crystal, symmetry, system, method, remark, result
hydroxylated wz-ZnO(0001) (5.6 μ-OH nm⁻²), -, "surface Zn atom (bonded to 4 O; 1.3 Å below the adsorbate-free surface's top heavy atom; one of 2 alike) beside the adsorbed product of the step O-ZnEt* + N2O → O-Zn(OEt)* + N2 (earlier: ZnEt2 binds at O-H and loses Et as C2H6), surface coverage 0.92 nm⁻²", r²SCAN+rVV10, the slab has an unscreened polarization field; the product may have lower forms, shortest Zn–O bond length 1.97 angstrom; length of the longest zinc–oxygen bond 2.04 angstrom
"Ru(0001), with a full layer of H in fcc hollows", -, "N atom (in C16H40N4Ta, which has no bond to the surface; bonded to C and Ta) of reacted Ta(NtBu)(NEt2)3 (turned into C16H40N4Ta (with H from the slab, with no bond to the surface)), coverage 0.63 per nm²", r²SCAN on r²SCAN+rVV10 geometries, other products may be lower, ground-state partial charge on N from Bader analysis -1.26 e
"amorphous mixed oxide of indium, gallium and zinc in the atomic proportions 10:1:1", -, "O atom (neighbours In at 2.13 Å (which has 5 O), In at 2.20 Å (4 O), In at 2.23 Å (6 O), In at 2.36 Å (6 O); 3.44 Å from the defect) at an O vacancy holding one H (charge 0; as H on metal; the missing O was bonded to 4 In; nearest metals In at 1.9 Å, In at 2.0 Å, In at 2.5 Å, In at 2.9 Å and In at 4.1 Å)", HSE06 on r²SCAN geometries, a learned potential made the glass; it may ionize in a larger cell; this form is never the stable one in HSE06, s-projected atomic spin population (PAW sphere) 0.006 electrons; np↑ − np↓ within the atomic PAW sphere 0.043 electrons
pristine Ta(110), -, "adsorbed product of the step TiCl3* → TiCl2* + Cl* (earlier: TiCl4 dissociates at its bond to Cl), surface coverage 0.81 nm⁻²", r²SCAN on r²SCAN+rVV10 geometries, may be in another magnetic state; the product may have lower forms, work function with the adsorbate present 4.04 eV
elementary step Zr(CH3)Cl3* → ZrCl3* + CH3* on the Al-terminated D0₂₃-ZrAl3(110) slab, -, -, optB88-vdW//rev-vdW-DF2, this method puts whole depositions too far uphill, reaction energy at infinite separation of the adsorbed species 0.46 eV
outward diffusion of N at the Si/Ti-terminated TiSi(210) surface, -, "axes b < c < a, the most weakly bound atom of an adsorbed layer of 5.1 N atoms/nm² (5 per cell), with the others left on the surface, from its most stable site up to 2.15 Å deep to that on the surface", rev-vdW-DF2 + harmonic transition-state theory, not checked against measurements, lg(k/s⁻¹) at 200 °C 3.9; lg(k/s⁻¹) at 300 °C 5.5; lg(k/s⁻¹) at 400 °C 6.6
Si_Hf point defect close to the interface of amorphous HfO2 on amorphous InGaZnO4, -, 2.6 Å into the a-HfO2 from interface 1, DFT (r2SCAN), one site in one model; a metastable level in HSE06; includes a wider rearrangement of the stack; involves a charge at which the stack's own anions bond to each other; the same calculation in HSE06 missed its lab check, +2/+1 CTL referenced to the VBM of amorphous InGaZnO4 1.24 eV
zincblende GaAs, "F-43m, #216", "Au_{Ga} defect, charge +1, spin 3/2, about C3v symmetry, nucleus: As with 4 Ga at 2.45 to 2.46 Å, 6.17 Å from the atom with the most spin, mean of 3 alike", r²SCAN on HSE06 geometries, the ground state is unsure, quadrupole coupling constant e²qQ/h of ⁷⁵As 8.64 MHz; Voronoi atomic spin population ρ 0.038 electrons
rhombohedral LaAlO3, "R-3c, #167", Si_{i} defect, DFT (r2SCAN), the spin is unsure; a lower state may be missing, "number of unpaired electrons in the +4 charge state 0.0; number of unpaired electrons in the +3 charge state 1; number of unpaired electrons in the +2 charge state 0.0; number of unpaired electrons in the +1 charge state 1; number of unpaired electrons in the 0 charge state 0.0; m_loc(Si), q = +3, PAW-sphere projection 0.23 μ_B"
pristine Pd(111), -, "C atom (bonded to 2 O and C) of intact adsorbed acetic acid, surface coverage 0.95 nm⁻²", RPBE ΔSCF on r²SCAN+rVV10 geometries, not checked against measurements, work-function-corrected C 1s BE shift (adsorbate-free surface Φ added) relative to C bonded to 2 O and C in gas-phase AcOH -2.39 eV
SiCl2OCH3 adsorbate on the Si-terminated (021) surface of ZrSi2 (axis setting c < a < b), -, -, rev-vdW-DF2, -, shortest O–Zr bond length between adsorbate and surface 2.41 angstrom; shortest Si-Si bond length at the adsorbate/surface interface 2.30 angstrom; shortest Si–Zr bond length between adsorbate and surface 3.32 angstrom; carbon–hydrogen bond length in the adsorbate 1.10 angstrom; carbon–oxygen bond length in the adsorbate 1.45 angstrom; oxygen–silicon bond length in the adsorbate 1.68 angstrom
"aqueous cleavage of the Si-Ge bond of SiH-Ge at a corner of a ten-atom cage cut from silicon and capped with H, as on a (111) face, with Si elsewhere (a cluster model of SiGe) by water", -, "associative route in pure H₂O, 3 explicit waters in addition to the reactants", ωB97M-V/SMD//B3LYP-D4, "this method missed its lab check; no saddle was found, so a constrained structure stands in for it", "relative free energy of TS2 at 25 °C (Si-Ge cleavage, separated reactants taken as zero) 115.8 kJ/mol"
ferroelectric Pca2_1 ZrO2(001) film sandwiched between Mo(110) electrodes under short-circuit conditions, -, "10 cation planes thick, bcc Mo strained to fit the film, abrupt single-domain model, polarization counted from cubic fluorite, at the interface that the polarization points toward", r²SCAN+rVV10, not checked against measurements; the film reconstructed here, interface distance d from the film's terminal cations to the electrode's first atomic layer 2.57 angstrom; electrode rumpling (first atomic layer) 0.32 angstrom; σ_Bader (electrode half next to the interface) 0.45 e/nm²; mean Bader charge q_Bader of the film's outermost O -1.26 e; maximum O–cation rumpling at the film's termination (positive for O outward) 1.14 angstrom
H-terminated Si(110) (apart from the reaction site), -, "band of the antisymmetric deformation of SiH3 bonded to Si (2 modes per cell) at the reacting site after the step SiH3CH3(g) → SiH3* + CH3* (at two bonded surface atoms (bare Si and bare Si)), A_cell = 1.3 nm²", rev-vdW-DF2, the product may have lower forms, intensity-weighted band centre (harmonic) 907 1/cm
tetragonal (P42/nmc) HfO2 with La on 3.12% of the cation sites and V on 3.12% of the cation sites, -, "stress-free, one quasi-random Hf30LaVO64 cell", DFT (r2SCAN), "not checked against measurements; the tetragonal cell is distorted, and is tetragonal only on average", theoretical VBM–CBM gap (counting any defect levels) 2.67 eV
reaction CuI* + H* → Cu* + HI* on Al/Cu-terminated η2-CuAl(001) (axes b < c < a), -, -, RPBE//rev-vdW-DF2, "no saddle, and the path may rise further; the top lies below the separated reactants or products", energy of the highest point on the proposed path relative to the reactants adsorbed separately 1.99 eV
"h-BN-like AlN with 4.17% Fe substitution on the cation sublattice, layers constrained to be planar", -, "zero external stress, random alloy modelled by one Al46Fe2N48 SQS", r²SCAN+rVV10, -, mean Bader charge on Al atoms 2.53 e; mean Bader charge on Fe atoms 1.57 e; mean Bader charge on N atoms -2.49 e
amorphous In-Zn oxide (In:Zn = 2:1), -, "O atom (of a hydroxyl; neighbours Zn at 2.13 Å (which has 5 O), In at 2.17 Å (6 O), In at 2.27 Å (6 O); H at 0.978 Å; 0.98 Å from the defect) at interstitial H (charge +1; as a hydroxyl; nearest metals Zn at 2.4 Å, In at 2.5 Å, Zn at 2.5 Å, In at 2.9 Å and Zn at 3.1 Å)", LAK on r²SCAN geometries, such values missed their lab check; a learned potential made the glass, oxygen-17 quadrupolar coupling C_Q -5.82 MHz; asymmetry parameter of the nuclear quadrupole interaction 0.63
the intermediate in the aqueous cleavage of the Ge-Ge bond of Ge(OGeH3)(GeH3)2-GeH3 (a cluster model of germanium under its native oxide) by HF, -, "3 further explicit waters, etchant at 1 mol/L, direct path with no adduct; at this point: with the bond broken and a new group on the center", B3LYP-D4/C-PCM, -, Ge–Ge distance to the leaving group 4.057 angstrom; Ge–F distance to the incoming group 1.822 angstrom; new bond–leaving group bond angle 172 degrees
amorphous Ga2O3, -, "O atom (bonded to 3 Ga at 1.87 to 2.07 Å), defect-free, quenched sample 7", DFT (r2SCAN), "such values missed their lab check; a learned potential made the glass; the sign means little, as η is near 1", oxygen-17 quadrupolar coupling C_Q -4.71 MHz; asymmetry parameter of the nuclear quadrupole interaction 0.92
"fluorinated anatase TiO2 (101) surface bearing 5.2 terminal F/nm² and 5.2 bridging F/nm², after 1.7 O/nm² were each substituted by 2 F", -, "reaction O(surface) + 2 HF(g) → 2 F(surface) + H2O(g), A = 1.16 nm² per surface cell", RPBE//r²SCAN+rVV10, "not checked against measurements; a rebuilt layer, which a real surface needn't reach", ΔEr averaged over coverage from 0 to this value -0.71 eV; mean reaction energy between 0.9 nm⁻² and this coverage -1.08 eV
amorphous-phase CaMgSi2O6, -, one H2O molecule, r²SCAN on r²SCAN+rVV10 geometries, "not checked against measurements; a learned potential made the glass; for the intact gas, which may also react with the glass; in some cells the gas reacts beyond the saddle, or a lower path may be missing, or one of the path's saddles is unconfirmed, so the barrier may be too low", "median Ea for permeation (highest transition state on the easiest route through the glass vs. the free gas, n = 5 cells) 0.52 eV; 5-cell median of the bottleneck energy on the easiest diffusion path through the glass, relative to the most stable site 1.72 eV"
bare Cu2O(111), -, "Hf atom (in C13H17HfO; bonded to O and 10 C, and to O of the surface) of reacted Hf(MeCp)2Me(OMe) (split into C13H17HfO (on O) and CH3 (on Cu)), coverage 0.81 per nm²", r²SCAN on r²SCAN+rVV10 geometries, "another termination may be more stable; the surface is metastable, as it has a lower form; includes a rearrangement of the slab; other products may be lower; less sure, as electrons probably drifted into a level that the hole pulls down", Bader charge of Hf with the core hole (hole charge included) 2.24 e; adsorbate Bader electron gain in the core-hole state (overstates charge transfer) 0.29
2H-MoS2, -, "N_{S}-Ti_{Mo} associate, 2H, expt. lattice, -1 charge state", DFT (r2SCAN), -, "average net Bader charge of 2 molybdenum atoms at a distance of 2.4 Å from the defect centre 1.40 e; Q_S (Bader, single atom at r = 2.4 Å from the defect centre) -0.69 e; average net Bader charge of 2 sulfur atoms at a distance of 2.7 Å from the defect centre -0.72 e; average net Bader charge of 2 sulfur atoms at a distance of 3.2 Å from the defect centre -0.72 e; average net Bader charge of 2 molybdenum atoms at a distance of 3.4 Å from the defect centre 1.26 e; average net Bader charge of 2 sulfur atoms at a distance of 3.4 Å from the defect centre -0.66 e"
wurtzite AlN, "P6_3mc, #186", "Ca_{Al}-H_{i} associate, charge +1, C1 symmetry, atom: the defect's H, with 1 N as neighbours", DFT (r2SCAN), -, H···N distance to the nearest acceptor that the N–H bond points toward 2.11 angstrom; N···N separation in the N–H···N contact with the nearest acceptor that the bond faces 2.8 angstrom; N-H···N angle to the nearest acceptor that the N-H bond points toward 123 degrees
c-CCCHCHCHCH/Rh(100), -, -, rev-vdW-DF2, -, net charge of the adsorbed species by Bader analysis -0.36 e; ΔΦ upon adsorption (1 adsorbate per 1.16 nm²) -0.56 eV; highest unscaled harmonic adsorbate frequency ω_max 3093 1/cm
gas-phase ion-pair formation e⁻ + Te(NH2)(NEt2) → Te(NH2)⁻ + NEt2⁺ (rearranged) + e⁻, -, -, r²SCAN-D4//ωB97X-D3(BJ), not checked against measurements, thermochemical threshold Eth(0 K) 5.33 eV
ZnInGaO4, R3m, "Ir on In's site, ordered model, neutral, 1e20 defects/cm³, averaged over directions", r²SCAN + T-matrix and Boltzmann transport, "this method missed its lab check; the real, disordered material conducts heat much less well", phonon thermal conductivity at 200 K 38.7 W m-1 K-1; phonon thermal conductivity at 400 K 16.1 W m-1 K-1; phonon thermal conductivity at 600 K 10.1 W m-1 K-1
N diffusion in bulk hcp Ti, -, -, DFT-PBEsol, the same calculation in r2SCAN missed its lab check, substitutional N energy relative to the most stable N site there 2.77 eV; energy difference between interstitial N and the most stable state of N there 0.00 eV
monoclinic ZrO2, P21/c, "Nb on Zr's site next to interstitial O, charge -2, spin 1/2, about C1 symmetry, nucleus: O with 2 Zr at 2.03 to 2.13 Å and 1 Nb at 2.06 Å, 2.06 Å from the atom with the most spin", PBEsol on HSE06 geometries, -, isotropic hyperfine parameter a for ¹⁷O 4.14 MHz; ¹⁷O anisotropic hfi parameter (A∥ − a)/2 -3.28 MHz; ¹⁷O quadrupolar coupling constant CQ -1.46 MHz; Voronoi atomic spin population ρ 0.037 electrons
Co, "P6_3/mmc, #194", "freestanding NW (wire axis ∥ [10-10], D = 1.19 nm), 46 atoms per unit cell, T = 300 K, transport along the wire axis", r²SCAN on rescaled PBEsol geometries, not checked against measurements; a lower magnetic state may have been missed, conductance in the ballistic limit 11.6 G₀; ballistic conductance normalised to cross-sectional area 0.786 ×10¹⁵ S/m²; ballistic conductance per area normalized to the bulk value 0.764; electrical conductivity normalized to the bulk value for the same constant relaxation time 0.719; majority-spin fraction of the ballistic conductance 53 %
pristine Ir(111), -, "Co atom (bonded to 4 C, and to Ir of the surface) of intact adsorbed dicobalt hexacarbonyl tert-butylacetylene, surface coverage 0.63 nm⁻²", r²SCAN ΔSCF on r²SCAN+rVV10 geometries, "not checked against measurements; partly dissociated, with a bond stretched by over 18%; at best metastable, as a reacted form is lower; less sure for a transition metal in a compound", "core-level Co 2p3/2 binding-energy shift (relative to Co bonded to 5 C and Co in gaseous CCTBA, after adding the adsorbate-free surface's work function) -2.59 eV; initial-state part of the Co 2p3/2 shift (relative to Co bonded to 5 C and Co in gaseous CCTBA, after adding the adsorbate-free surface's work function) -0.33 eV; final-state (screening) part of the Co 2p3/2 shift (relative to Co bonded to 5 C and Co in gaseous CCTBA, after adding the adsorbate-free surface's work function) -2.26 eV"